Simulation summary

Formula  Functional  Film–substrate separation [Å]
interface between Zr(0001) and Ca-terminated CaZrO3(010)  r2SCAN+rVV10  2.42
interface between Cu(111) and Pb-terminated PbTiO3(100)  r2SCAN+rVV10  2.40
interface between Cr(110) and MgF2(101)  r2SCAN+rVV10  1.92
Pt(111) on PbO(001) (litharge structure)  r2SCAN+rVV10  2.47
Cd(0001) on HfSiO4(100) (zircon structure)  r2SCAN+rVV10  2.46
interface between Cr(110) and MoN(10−11)  r2SCAN+rVV10  1.67
interface between Ir(111) and LiYF4(112)  r2SCAN+rVV10  2.17
interface between NiAl(110) and BeAl2O4(100)  r2SCAN+rVV10  1.85